DFT results

| Compound | Space group | Functional | Remark | Result |
|---|---|---|---|---|
| K2BaSrI6 | No. 12 | r2SCAN+rVV10+SOC | - | direction-averaged hole mass m_h (harmonic mean) 0.939 m_0; mixing energy relative to KSrI3 and KBaI3 in the Cmcm structure 0.514 meV per atom |
| ScCuOS | No. 129 | SCAN+rVV10 | - | direction-averaged hole mass m_h (harmonic mean) 0.827 m_0 |
| Pb5ZnSe2Te4 | No. 156 | r2SCAN+SOC | - | direction-averaged hole mass m_h (harmonic mean) 0.510 m_0 |
| CdAlAsTe | R3m | DFT-LDA | - | direction-averaged hole mass m_h (harmonic mean) 0.147 m_0 |
| ZnHfS2O | No. 9 | r2SCAN+D3(BJ)-ATM | - | direction-averaged hole mass m_h (harmonic mean) 0.580 m_0; highest Gamma-point phonon wavenumber of the calculated cell 677.6 cm^-1 |
| Zn2ZrO4 | No. 12 | SCAN+rVV10 | - | direction-averaged hole mass m_h (harmonic mean) 1.211 m_0 |
| GeAlGaO4 | No. 9 | r2SCAN meta-GGA | - | direction-averaged hole mass m_h (harmonic mean) 2.090 m_0; highest Gamma-point phonon wavenumber of the calculated cell 963.5 cm^-1; mixing energy relative to GeGa2O4 and GeAl2O4 in the Ama2 structure 2.464 meV per atom |
| In3BiTa4O16 | No. 1 | DFT (PBEsol) | doubtful | direction-averaged hole mass m_h (harmonic mean) 3.444 m_0 |
| Cd2Mg2STe3 | No. 156 | r2SCAN meta-GGA | - | direction-averaged hole mass m_h (harmonic mean) 0.364 m_0 |
| CaMg2Te3 | No. 71 | r2SCAN meta-GGA | - | direction-averaged hole mass m_h (harmonic mean) 0.366 m_0 |
| TiSi2C3 | P63mc | DFT (PBEsol) | - | direction-averaged hole mass m_h (harmonic mean) 0.738 m_0; G_Hill 82.24 GPa; isotropic Young's modulus in the Voigt–Reuss–Hill (VRH) scheme 216.9 GPa; second-order elastic constant C11 393.5 GPa; second-order elastic constant C12 112.6 GPa |
| InB3N3P | R3m | DFT (PBEsol) | doubtful: the gap is so narrow that the bands may be inverted | direction-averaged hole mass m_h (harmonic mean) 0.380 m_0 |